At the transition-state theory on r2SCAN+rVV10 level, the reaction Mo(NtBu)2(NMe2)2 → Mo(NtBu)2(NMe2)* + NMe2* (Mo(NtBu)2(NMe2)2 = bis(tert-butylimido)bis(dimethylamido)molybdenum) at a full inhibitor layer of acetylacetone (enol) (bound by Hacac → C5H7O2* + ½ H2; 2.7 per nm²), less one molecule per cell, on clean W(110) surface (1.48 nm² supercell, gas pressure 10 Pa) (remark: not checked against measurements; a product has no bond to the surface, and might desorb; its electronic state is in doubt; the product can fall back, so it assumes a further step that takes 1 s; with estimated vibrations) shows a log10 of the site-normalized net reaction rate in s⁻¹ at 150 °C, with competing channels neglected of -12.6, a log10 of the site-normalized net reaction rate in s⁻¹ at 250 °C, with competing channels neglected of -14.0 and a log10 of the site-normalized net reaction rate in s⁻¹ at 350 °C, with competing channels neglected of -14.9.

According to optB88-vdW//rev-vdW-DF2, surface-bound CH2CCH on PtSi (011) in the b < a < c axis setting, Si-terminated (remark: the same calculation in rev-vdW-DF2 missed its lab check) has a formation energy relative to CH4(g) and H2(g) of 3.59 eV.

At the HSE06 on r2SCAN geometries level, an In atom (bonded to 6 O; 4.00 Å from the defect) at interstitial H (charge -1; as H on metal; nearest metals Zn at 1.8 Å, In at 1.8 Å, In at 2.6 Å, In at 3.2 Å and Ga at 3.3 Å) in amorphous InGaZnO4 (remark: such values missed their lab check, which had only other elements; a learned potential made the glass; usually not the lowest form at this charge; includes a lasting rearrangement of the glass) shows a quadrupole coupling constant C_Q of ¹¹⁵In of -202 MHz.

According to RPBE-D3//r2SCAN+rVV10, SiMe3(NHSiMe3) adsorbed on α-cristobalite SiO2(101) with 4.9 Si-CH3 per nm² (intact molecule, surface coverage 0.61 nm^-2) (remark: not checked against measurements) has a binding energy to the surface (negative if bound) of -0.58 eV.

At the transition-state theory on optB88-vdW//r2SCAN+rVV10 level, the reaction O-H* + Hf(NO3)4 → O-Hf(NO3)3* + HNO3 on OH-terminated amorphous HfO2 (6.7 OH nm⁻²) (1.19 nm² supercell, gas pressure 10 Pa) (remark: r2SCAN+rVV10 missed its lab check on sticking probabilities; a lower, reacted state exists; one patch of a glass that a learned potential made) shows an Arrhenius activation energy of the reaction from the adsorbed state at 250 °C of 0.89 eV, a log k (base 10, k in s⁻¹) for the surface reaction from the adsorbed state at 250 °C of 4.5, a log10 of the backward rate constant (s⁻¹) at 250 °C of 9.9 and a log10 of the reactive sticking coefficient at 250 °C of 0.0.

At the hybrid DFT (HSE06) level, Au on Si's site next to C on Si's site in diamond cubic Si [Fd-3m] (charge -1, spin 1, about C3v symmetry, nucleus: Si with 4 Si at 2.35 to 2.37 Å, 3.82 Å from the atom with the most spin, mean of 6 alike) (remark: the isotropic part lacks core polarization) shows an isotropic ²⁹Si hyperfine parameter A_iso of -11.3 MHz and an anisotropic HF interaction constant b for ²⁹Si (defined by A∥ = a + 2b) of -1.93 MHz.

According to rev-vdW-DF2, Al on B's site beside a vacancy of N in free-standing monolayer h-BN (remark: a lower bound, as the guest's own compounds aren't counted; not checked against measurements) has a formation energy at q = 0 under boron-rich conditions with face-centered cubic aluminum as the Al source of 4.69 eV and a formation energy at q = 0 under nitrogen-rich conditions with face-centered cubic aluminum as the Al source of 4.69 eV.

At the LAK on r2SCAN geometries level, an In atom (bonded to 5 O; to 6 O without the defect; 2.76 Å from the defect) at interstitial H (charge +1; as a hydroxyl; nearest metals Zn at 2.5 Å, In at 2.7 Å, Zn at 2.7 Å, In at 2.8 Å and Zn at 2.8 Å) in amorphous In-Ga-Zn oxide (In:Ga:Zn = 3:1:1) (remark: such values missed their lab check, which had only other elements; a learned potential made the glass) shows a quadrupole coupling constant C_Q of ¹¹⁵In of -155 MHz.

According to rev-vdW-DF2, NO* → N* + O* on O-precovered Ir(111) (9.7 O atoms/nm²) (1.03 nm² of surface per periodic cell) (remark: the barrier may be too high, as the path starts above the reactants' lowest state; the layer rearranges into a higher form than its reference, and a lower one may exist; the search may have missed a lower arrangement of the layer) has a d(N–O) at the transition state for the bond being cleaved of 2.09 Å, a ν‡ (magnitude of the imaginary frequency, fixed slab) of 356 cm-1, a net charge on the adsorbate at the saddle point (Bader partitioning) of -0.98 e and a zero-point vibrational energy correction to the forward reaction barrier of -0.07 eV.

According to CCSD(T)//ωB97X-D3(BJ), e + CoF2(NH2) → F + CoF(NH2)+ + 2e (dissociative ionization, gas phase) (remark: not checked against measurements; a ground state's spin is unsure) has a thermodynamic energy threshold E_thr at 0 K of 12.87 eV.

According to DFT (r2SCAN), an In atom (with a share of the trapped electrons; neighbours O at 2.18, 2.26, 2.26, 2.34 and 2.43 Å; nearest metal In at 2.80 Å; 2.59 Å from the defect) at interstitial H (charge -1; as a hydroxyl; nearest metals In at 2.6 Å, In at 2.6 Å, Zn at 2.7 Å, In at 2.7 Å and Zn at 2.7 Å) in amorphous ternary oxide containing indium and zinc in a mole ratio of 1 to 1 (remark: not checked against measurements; a learned potential made the glass; the structure isn't a minimum in HSE06; it may ionize in a larger cell; metals trap two of the electrons, and in HSE06 such forms are almost never as stable as charge +1; includes a lasting rearrangement of the glass; without the cell's charged background, about 0.2 eV higher per unit of positive charge; with the core hole its sign may differ) has a ΔE_B(In 1s, initial state) with respect to the pristine-film In average of 0.57 eV and an In 1s binding energy shift in the initial-state approximation, relative to the same atom without the defect of 0.06 eV.

According to harmonic transition-state theory on optB88-vdW//rev-vdW-DF2, loss of one F atom from adsorbed AlClF to the surface, forming AlCl* and F*, on Al-terminated Al3Ti(110) (remark: the same calculation in rev-vdW-DF2 missed its lab check on barriers) has a log10 of the forward rate constant in s⁻¹ at 200 °C of 6.9, a log10 of the forward rate constant in s⁻¹ at 300 °C of 8.0, a log10 of the forward rate constant in s⁻¹ at 400 °C of 8.8 and a log10 of the backward rate constant in site⁻¹ s⁻¹ at 300 °C and unit coverages of 12.0.

According to ωB97M-V//ωB97X-D3(BJ), the gas-phase dissociative electron attachment e⁻ + Ta(NEt)H3 → Ta(NEt)H2⁻ + H (remark: not checked against measurements; a ground state's spin is unsure) has a thermodynamic energy threshold E_thr at 0 K of 2.60 eV.

At the HSE06 on r2SCAN geometries level, an In atom (bonded to 6 O; 3.97 Å from the defect) at an O vacancy (charge +2; the missing O was bonded to 2 Ga and 1 Zn; nearest metals Zn at 2.0 Å, Ga at 2.2 Å, Ga at 2.3 Å, Ga at 2.5 Å and Ga at 3.3 Å) in amorphous In-Ga-Zn oxide (In:Ga:Zn = 2:1:1) (remark: such values missed their lab check, which had only other elements; a learned potential made the glass) shows a quadrupole coupling constant C_Q of ¹¹⁵In of 217 MHz.

According to r2SCAN on PBEsol geometries, randomly distributed Ru_Cu substitutional defects in cubic Cu (copper) [Fm-3m] (2.9 defects per 100 lattice sites) has a N(E_F) of 0.31 states/(eV atom).

At the r2SCAN ΔSCF level, substitutional silicon on the hafnium site paired with an oxygen-site vacancy in monoclinic HfZrO4 (hafnium zirconate) [Pc] (polar orthorhombic phase, Hf and Zr in alternate (001) planes, charge -2, on the O site with 2 Hf at 2.04 to 2.13 Å and 1 Zr at 2.17 Å, atom: Hf with 6 O at 2.05 to 2.42 Å and 1 Si at 2.89 Å, 2.1 Å from the defect) (remark: such values missed their lab check, which had only other elements; the frozen core may make Hf's shifts 10 to 20% too large) shows a Hf 4f binding energy shift with respect to the pristine bulk of -0.96 eV, an initial-state contribution to the Hf 4f core-level shift relative to the perfect crystal of -0.33 eV and a core-hole screening component of the hafnium 4f XPS chemical shift vs. the defect-free crystal of -0.63 eV.